Simulation summary

amorphous Al2O3 with 7.2 OH per nm², surface Al atom (bonded to 5 O, and to Cl of the adsorbate; 2.0 Å below the adsorbate-free surface's top heavy atom) beside intact adsorbed HfCl4, coverage 0.90 per nm²
functional: r2SCAN ΔSCF on r2SCAN+rVV10 geometries
remark: its lab check passed, but had no case like this; one small patch, and a learned potential made the glass; the surface is metastable, as it has a lower form; its calibration, in a metal, may not carry over; a bond of the surface opens
binding energy E_b of the aluminum 2p3/2 level with respect to the vacuum level of the surface without adsorbates (calibrated to one measured line): 79.78 eV